First-principles data

A gold-for-carbon substitution (AuC) in 4H-silicon carbide (4H, hex. C site, net charge +3, 1E+20 defects/cc, excl. free-carrier scattering) was studied in r²SCAN + T-matrix and Boltzmann transport (remark: this method missed its lab check on dopants that give free carriers), where its average inverse relaxation time for phonon-defect scattering at 2 THz (mass term only) equals 5.2 ns⁻¹, its average inverse relaxation time for phonon-defect scattering at 3 THz (mass term only) equals 70 ns⁻¹, its average inverse relaxation time for phonon-defect scattering at 4 THz (mass term only) equals 860 ns⁻¹, its average inverse relaxation time for phonon-defect scattering at 6 THz (mass term only) equals 130 ns⁻¹, its average inverse relaxation time for phonon-defect scattering at 8 THz (mass term only) equals 62 ns⁻¹ and its average inverse relaxation time for phonon-defect scattering at 12 THz (mass term only) equals 79 ns⁻¹.